Simulation summary

| crystal | space group | case | functional | remark | net moment [μB per atom] | experiment |
|---|---|---|---|---|---|---|
| V₂TlAgO₆ | C2/c | - | r2SCAN | - | 0.00 | - |
| CsFeAlF6 | Imma | - | r2SCAN | - | 0.00 | - |
| FeMnC₂O₆ | R-3 | +3% biaxial strain parallel to (0001) | PBE | - | 0.10 | - |
| Mn₉B₂Ge₄ | I-42m | - | PBE | - | 0.77 | - |
| ZnCoCs₆Cl₁₀ | I-42m | 4.5 GPa | SCAN | - | 0.17 | - |
| Ni₃Co₄Cu | P-4m2 | - | PBE | - | 1.07 | - |
| CoZnO2 | P3m1 | +1.5% biaxial strain in the (0001) plane | LDA+U | not the ground state | 0.75 | - |
| MnBaSb₂ | I4/mmm | under uniaxial strain of +0.75% in the [110] direction | HSE06 | - | 0.00 | - |
| FeTaTe4 | P-6m2 | - | rev-vdW-DF2 | - | 0.28 | - |
| NiBaP | P2₁3 | - | PBE | - | 0.00 | - |
| CuPb₂TeO₆ | I4/m | (001)-plane biaxial strain: +2%, cell clamped out of plane | r2SCAN | - | 0.10 | - |
| BaFe2Te3 | Cmcm | - | AM05 | - | 0.80 | - |
| FeMnSiO₄ | P2₁2₁2₁ | - | PBE+U | - | 0.00 | - |
| FeCrAs₂ | P-3m1 | - | PBEsol | - | 0.62 | - |
| Fe3Pt2Ni3 | P4mm | - | PBE | - | 1.37 | - |
| cobalt aluminide | R-3m | +0.5% biaxial strain parallel to (0001) | PBE | - | 0.67 | - |
| manganese selenide | R-3m | (11-20)-plane biaxial strain: +2%, cell clamped out of plane | PBEsol | - | 0.00 | - |
| MnFePd2 | Pmmm | - | PW91 | not the ground state | 1.94 | - |
| NiIrMn₆N₂ | Fm-3m | - | PW91 | - | 1.82 | - |
| Fe₁₀Mn₁₂VB₆ | F-43m | - | PBE | - | 0.81 | - |
| VLaNaO₄ | P4/nmm | - | r2SCAN | - | 0.00 | - |
| Co₃Fe | Pmmm | - | PBE | - | 1.80 | - |
| Al₈Fe₄Gd | I4/mmm | -0.8% biaxial strain parallel to (001) | PBEsol | - | 0.93 | - |
| FeCo | Cmmm | - | LDA | - | 2.15 | FeCo (CuZn type, Pm-3m): saturation moment per atom = 2.35 μB (0 K, ordered state) |
| Fe₂SrP₄O₁₄ | P-1 | spin-polarized, FM | LDA+U | - | 0.48 | - |
| FeAgMgF₆ | P321 | - | r2SCAN | - | 0.56 | - |
| Cr₃Ta₃C₄ | P3m1 | - | PBEsol | - | 0.20 | - |
| RuCoNi2 | F-43m | on the lattice of MnCoNi2 | AM05 | - | 0.79 | - |
| NbCrSe₄ | Cmmm | - | LDA | - | 0.43 | - |
| Zn₈Ni₄Y | I4/mmm | - | PBE | - | 0.00 | - |
| Eu2Re3Ru | P63/mmc | - | PBE+U | - | 2.28 | - |
| Heusler Pd₂MnGe | - | +3% biaxial strain parallel to (001) | TPSS | - | 1.01 | unstrained Pd2MnGe (Fm-3m): saturation moment per atom = 0.8 μB |